Computed values

| Compound | Symmetry | Functional | Remark | r2SCAN activation energy for H2 dissociation from the gas phase [eV] | Energy barrier for H2 dissociation from the molecularly adsorbed state (r²SCAN) [eV] | H2 dissociation TS energy (r2SCAN) [eV] | DFT-r2SCAN energy of side-by-side H2 dissociation products [eV] |
|---|---|---|---|---|---|---|---|
| (110) Nb5Sb4 surface | I4/m | r²SCAN | on (110), next to Nb | 0.47 | 0.81 | 0.47 | 0.27 |